Simulation summary

We ran r2SCAN+rVV10 on an Al atom (bonded to 3 Cl, and to O of the surface) of intact adsorbed AlCl3 on CH₃-terminated amorphous SiO₂ (4.1 Si-CH₃ nm⁻²) (surface coverage 0.69 nm⁻²) (remark: one small patch, and a learned potential made the glass) and found that its shortest Al–Cl bond length is 2.11 Å, its max. Al-Cl bond distance is 2.12 Å, its interatomic distance of the Al-O bond (adsorbate to substrate) is 1.93 Å and its vertical distance above the highest heavy atom of the adsorbate-free surface is 0.4 Å.